Simulation summary

crystal, case, method, remark, result
a-Si₃N₄ slab terminated by NH₂ (4.3 nm⁻²) and NH (4.3 nm⁻²), "reaction [C2H3O2]* + Hf(NMe2)4 → NMe2* + [C2H3O2]Hf(NMe2)3 (Hf(NMe2)4 = tetrakis(dimethylamido)hafnium) at a full inhibitor layer of acetic acid (bound by AcOH + NH2* → C2H3O2* + NH3; 4.3 per nm²), 1.16 nm² supercell, gas pressure 10 Pa", transition-state theory on optB88-vdW//r2SCAN+rVV10, not checked against measurements; an unconfirmed saddle; its edge-sharing tetrahedra may be unusually reactive; one patch of a glass that a learned potential made; the slab has a lower form; with estimated vibrations, "common logarithm of the net per-site reaction rate in s⁻¹ at 150 °C, competition from other reactions ignored -15.8; common logarithm of the net per-site reaction rate in s⁻¹ at 250 °C, competition from other reactions ignored -14.0; common logarithm of the net per-site reaction rate in s⁻¹ at 350 °C, competition from other reactions ignored -12.7"
clean TiN(100) surface, "reaction MoOF4 → MoOF3* + F* at a full inhibitor layer of acetylacetone (enol) (bound by Hacac → C5H7O2* + ½ H2; 3.4 per nm²), 1.78 nm² supercell, gas pressure 10 Pa", transition-state theory on optB88-vdW//r2SCAN+rVV10, "not checked against measurements; each molecule is taken to wait as the bound ion; its electronic state is in doubt; the adsorbed precursor is ionized, so this holds only at about one per cell; the product can fall back, so it assumes a further step that takes 1 s; with estimated vibrations", "common logarithm of the net per-site reaction rate in s⁻¹ at 250 °C, competition from other reactions ignored -5.6; common logarithm of the net per-site reaction rate in s⁻¹ at 400 °C, competition from other reactions ignored -5.1; common logarithm of the net per-site reaction rate in s⁻¹ at 550 °C, competition from other reactions ignored -6.6"
amorphous HfO2 with 6.7 OH per nm², "reaction O-[C4H12NSi]* + HfCl4 → O-HfCl3* + [C4H12NSi]Cl at a full inhibitor layer of bis(dimethylamino)dimethylsilane (bound by SiMe2(NMe2)2 + H* → SiC4H12N* + C2H7N; 1.7 per nm²), less one molecule per cell,, 1.19 nm² cell, gas at 10 Pa", transition-state theory on r2SCAN+rVV10, "not checked against measurements; from a constrained structure, not a true saddle; one patch of a glass that a learned potential made; other bonds change too; with estimated vibrations", "common logarithm of the net per-site reaction rate in s⁻¹ at 150 °C, competition from other reactions ignored -9.1; common logarithm of the net per-site reaction rate in s⁻¹ at 250 °C, competition from other reactions ignored -4.9; common logarithm of the net per-site reaction rate in s⁻¹ at 350 °C, competition from other reactions ignored -2.0"
"amorphous WO₃ slab with a surface OH density of 4.1 per nm², modeling the native oxide on tungsten", "reaction [C4H12NSi]H* + Hf(NMe2)4 → [C4H12NSi]Hf(NMe2)3* + HNMe2 (Hf(NMe2)4 = tetrakis(dimethylamido)hafnium) at a full inhibitor layer of bis(dimethylamino)dimethylsilane (bound by SiMe2(NMe2)2 + 2 H* → SiC4H13N* + C2H7N; 2.0 per nm²), less one molecule per cell,, 1.46 nm² supercell, gas pressure 10 Pa", transition-state theory on optB88-vdW//r2SCAN+rVV10, not checked against measurements; one patch of a glass that a learned potential made; with estimated vibrations, "common logarithm of the net per-site reaction rate in s⁻¹ at 150 °C, competition from other reactions ignored -1.9; common logarithm of the net per-site reaction rate in s⁻¹ at 250 °C, competition from other reactions ignored -2.3; common logarithm of the net per-site reaction rate in s⁻¹ at 350 °C, competition from other reactions ignored -2.5"